compound, symmetry, case, method, E_vac − E_CBM [eV], observed
CuPt-ordered Ga₀.₅Al₀.₅As, -, "(112̄0) surface plane, 10.1 Å film", PBE+D3(BJ), 4.16, -
wurtzite InP, -, "(101̄0) surface plane, 14.6 Å film", HSE06@PBE, 4.09, "InP (cubic, F-43m): electron affinity = 4.4 eV"
ordered ZnS₀.₅Se₀.₅, "P6₃mc, no. 186", "(101̄0) surface plane, 10.1 Å film", LDA, 4.06, -
α-PbO2-type GeO₂, -, "(100) surface plane, 4.4 Å film", PBE, 5.91, -
wurtzite CSi, -, "(101̄0) surface plane, 13.4 Å film, hydrogen-capped", HSE06@PBE, 1.90, -
Ca₄OPSb, "I4mm, no. 107", "(100) surface plane, 4.5 Å film", PBEsol, 1.62, -
Ge₂SeSnTe₂, "P3m1, no. 156", "(112̄0) surface plane, 4.2 Å film", PBEsol, 3.95, -
AsGeSe, -, two-dimensional structure, rSCAN, 3.91, -